DFT results

Compound, Space group, System, Functional, Remark, Result
BPt2Rh4Sc2, "I4/mmm, tetragonal", "neutral platinum monovacancy (V_Pt), 36 atoms per supercell", r²SCAN, -, mean outward shift of the defect site's first shell of neighbours -0.329 Å; largest shift of a host atom 0.329 Å
RuOsTe4, P2/m, "neutral Ru vacancy, 24-atom cell", r²SCAN, -, mean outward shift of the defect site's first shell of neighbours 0.019 Å; largest shift of a host atom 0.059 Å
ordered ZnS0.125Se0.875, "P1, triclinic", "neutral zinc monovacancy (V_Zn) (site 4 of 6), 32 atoms per supercell", r²SCAN, -, mean outward shift of the defect site's first shell of neighbours -0.087 Å; largest shift of a host atom 0.150 Å
HfO6PbSc2, "R3, rhombohedral", "neutral antisite hafnium on the lead sublattice (Hf_Pb), 40 atoms per supercell", HSE, -, mean outward shift of the defect site's first shell of neighbours -0.281 Å; largest shift of a host atom 0.394 Å
Li2SrSiO4 (lithium strontium orthosilicate), "I-42m, tetragonal", "neutral strontium monovacancy (V_Sr), 32 atoms per supercell", r²SCAN, -, mean outward shift of the defect site's first shell of neighbours 0.076 Å; largest shift of a host atom 0.212 Å
Nb4Pd5, "I4/mmm, tetragonal", "neutral niobium monovacancy (V_Nb), 27 atoms per supercell", r²SCAN, -, mean outward shift of the defect site's first shell of neighbours -0.018 Å; largest shift of a host atom 0.190 Å
Ba3Ga4Si2, C2/m, "neutral Si vacancy, 27-atom cell", r²SCAN, -, mean outward shift of the defect site's first shell of neighbours 0.065 Å; largest shift of a host atom 0.083 Å
MgZn6Se7, R3m, "neutral Se vacancy (site 1 of 7), 42-atom cell", r²SCAN, -, mean outward shift of the defect site's first shell of neighbours -0.299 Å; largest shift of a host atom 0.637 Å
CdZn6Se7, R3m, "neutral Cd-on-Zn antisite (site 3 of 6), 42-atom cell", r²SCAN, -, mean outward shift of the defect site's first shell of neighbours 0.155 Å; largest shift of a host atom 0.218 Å
AsB4P3, "P3m1, trigonal", "neutral antisite phosphorus on the boron sublattice (P_B) (site 1 of 4), 32 atoms per supercell", r²SCAN, -, mean outward shift of the defect site's first shell of neighbours 0.212 Å; largest shift of a host atom 0.244 Å
C2Nb4SSn, "P-6m2, hexagonal", "neutral antisite carbon on the sulfur sublattice (C_S), 32 atoms per supercell", r²SCAN, -, mean outward shift of the defect site's first shell of neighbours -0.182 Å; largest shift of a host atom 0.183 Å
LaAlGe, P-6m2, "neutral La vacancy, 24-atom cell", GGA-PBEsol, -, mean outward shift of the defect site's first shell of neighbours -0.142 Å; largest shift of a host atom 0.466 Å
MgCoNi2C, P4/mmm, "neutral Co-on-Mg antisite, 30-atom cell", GGA-PBEsol, -, mean outward shift of the defect site's first shell of neighbours -0.107 Å; largest shift of a host atom 0.182 Å
CoIr, "I4_1/amd, tetragonal", "neutral iridium monovacancy (V_Ir), 36 atoms per supercell", GGA-PBEsol, -, mean outward shift of the defect site's first shell of neighbours -0.036 Å; largest shift of a host atom 0.050 Å
Pt4S10Ti, "P-3m1, trigonal", "neutral sulfur monovacancy (V_S) (site 4 of 5), 45 atoms per supercell", r2SCAN+D3(BJ), -, mean outward shift of the defect site's first shell of neighbours -0.026 Å; largest shift of a host atom 0.111 Å
Au3In5Sn, "P3m1, trigonal", "neutral antisite gold on the indium sublattice (Au_In) (site 1 of 5), 36 atoms per supercell", r²SCAN, -, mean outward shift of the defect site's first shell of neighbours -0.041 Å; largest shift of a host atom 0.129 Å
CaMg6VO8, P4/mmm, "neutral Mg vacancy (site 1 of 3), 32-atom cell", r²SCAN, -, mean outward shift of the defect site's first shell of neighbours 0.117 Å; largest shift of a host atom 0.156 Å
Ba2Li3N4Nb, "C2/c, monoclinic", "neutral niobium monovacancy (V_Nb), 60 atoms per supercell", r²SCAN, doubtful: a label or description may not fit the structure that was computed, mean outward shift of the defect site's first shell of neighbours 0.040 Å; largest shift of a host atom 2.510 Å
OY3, "P6_322, hexagonal", "neutral yttrium monovacancy (V_Y), 24 atoms per supercell", r²SCAN, -, mean outward shift of the defect site's first shell of neighbours 0.267 Å; largest shift of a host atom 0.272 Å
Fe3Ir, R-3m, "neutral Ir vacancy, 32-atom cell", r²SCAN, -, mean outward shift of the defect site's first shell of neighbours -0.107 Å; largest shift of a host atom 0.110 Å
LiRhSbSc, "F-43m, cubic", "neutral antisite rhodium on the lithium sublattice (Rh_Li), 64 atoms per supercell", r²SCAN, -, mean outward shift of the defect site's first shell of neighbours 0.000 Å; largest shift of a host atom 0.029 Å
Ba2ZnSi3, Fmmm, "neutral Si vacancy (site 1 of 2), 24-atom cell", r²SCAN, -, mean outward shift of the defect site's first shell of neighbours 0.055 Å; largest shift of a host atom 0.192 Å
C3CsN3NiS3, "P2_1/c, monoclinic", "neutral carbon monovacancy (V_C) (site 3 of 3), 44 atoms per supercell", HSE, -, mean outward shift of the defect site's first shell of neighbours 0.002 Å; largest shift of a host atom 1.283 Å
ordered Hf0.5Zr0.5O2, "I4_1md, tetragonal", "neutral oxygen monovacancy (V_O) (site 3 of 5), 48 atoms per supercell", r²SCAN, doubtful: the result may have an error that comes from the set-up or the analysis, mean outward shift of the defect site's first shell of neighbours -0.065 Å
Pt4TaZn3, "P4/mmm, tetragonal", "neutral antisite platinum on the zinc sublattice (Pt_Zn) (site 2 of 2), 32 atoms per supercell", r²SCAN, -, mean outward shift of the defect site's first shell of neighbours 0.035 Å; largest shift of a host atom 0.079 Å
CuIn3La3Rh2, "P31m, trigonal", "neutral antisite lanthanum on the indium sublattice (La_In), 27 atoms per supercell", r²SCAN, -, mean outward shift of the defect site's first shell of neighbours 0.076 Å; largest shift of a host atom 0.226 Å
Fe3Sc, "R-3m, rhombohedral", "neutral antisite iron on the scandium sublattice (Fe_Sc) (20-fold site), 36 atoms per supercell", GGA-PBEsol, -, mean outward shift of the defect site's first shell of neighbours -0.027 Å; largest shift of a host atom 0.088 Å
Pb3Zn2S5, Cm, "neutral S-on-Pb antisite (site 3 of 3), 30-atom cell", r²SCAN, -, mean outward shift of the defect site's first shell of neighbours -0.140 Å; largest shift of a host atom 0.386 Å
Ti2RuRh, Fm-3m, "neutral Ti vacancy, 32-atom cell", r²SCAN, -, mean outward shift of the defect site's first shell of neighbours 0.013 Å; largest shift of a host atom 0.094 Å
CuSeTl, "P4/nmm, tetragonal", "neutral copper monovacancy (V_Cu), 24 atoms per supercell", r2SCAN+rVV10, -, mean outward shift of the defect site's first shell of neighbours -0.016 Å; largest shift of a host atom 0.107 Å
S5Se3Sn3Ti, "P1, triclinic", "neutral tin monovacancy (V_Sn) (site 1 of 3), 24 atoms per supercell", r2SCAN+D3(BJ), -, mean outward shift of the defect site's first shell of neighbours -0.209 Å; largest shift of a host atom 1.186 Å
Al3GaIn4P8, "Pm, monoclinic", "neutral aluminum monovacancy (V_Al) (site 1 of 3), 32 atoms per supercell", r²SCAN, -, mean outward shift of the defect site's first shell of neighbours 0.028 Å; largest shift of a host atom 0.387 Å